Formula, Space group, Theory, Result
Cs2TlZn3F12, "R-3m, no. 166", DFT-r2SCAN, elastic constant C11 97.5 GPa; elastic constant C12 41.8 GPa; elastic constant C13 31.8 GPa; elastic constant C33 63.9 GPa; elastic constant C44 23.5 GPa; elastic constant C14 1.3 GPa
BaBr2F8, I-4, DFT-r2SCAN, hole effective mass along c 25 mₑ
C3H10N2TeZn, "Pbcm, no. 57", DFT-HSE06, calculated minimum direct band gap 4.33 eV; calculated E_gap with SO coupling 4.19 eV; calculated min. direct gap (incl. SOC) 4.19 eV
YNiAl4, "Cmcm, no. 63", DFT-r2SCAN, imaginary dielectric function ε_2 (interband only) at 3 eV 18; imaginary dielectric function ε_2 (interband only) at 5 eV 8.1
Ga3Sn4, "C2/m, no. 12", DFT-r2SCAN, mean Bader atomic volume of gallium 20.2 Å³; mean Bader atomic volume of tin 27.1 Å³
AmOF, "R-3m, no. 166", DFT-r2SCAN, mean Bader atomic volume of americium 17.5 Å³; mean Bader atomic volume of oxygen 13.8 Å³; mean Bader atomic volume of fluorine 12.9 Å³
SrRu2GeN, Cmcm, DFT-r2SCAN, modulus of rigidity (G) 64.1 GPa; modulus of elasticity in tension 168 GPa; Poisson's ratio 0.31; density 7.70 g/cm^3; bulk modulus 146 GPa; A_U 0.56
Cs2HgI, "Cmcm, no. 63", r2SCAN+rVV10, mean Bader atomic volume of cesium 46.1 Å³; mean Bader atomic volume of mercury 51.1 Å³; mean Bader atomic volume of iodine 63.3 Å³